* Sn at the coincidence interface of Mo(110) with β-Si3N4(0001), most stable site, one solute atom per 1.05 nm², matched at 15:2 surface cells, rotated by 19.5°, Si3N4 strained by 3.6% and 1.5%: r²SCAN (remark: an idealized interface, with no sites tried inside the Si3N4) nearest Mo neighbor distance of the Sn solute 2.71 Å, nearest N neighbor distance of the Sn solute 2.98 Å, nearest Si neighbor distance of the Sn solute 3.29 Å, Bader charge of the Sn solute -0.02 e, Voronoi atomic volume of segregated Sn 18.5 Å^3
* Sn at the Σ17 (530)[001] STGB in bcc Mo, solute at its minimum-energy site, area per solute 0.87 nm²: r²SCAN nearest Mo neighbor distance of the Sn solute 2.77 Å, Bader charge of the Sn solute -0.20 e, Voronoi atomic volume of segregated Sn 18.6 Å^3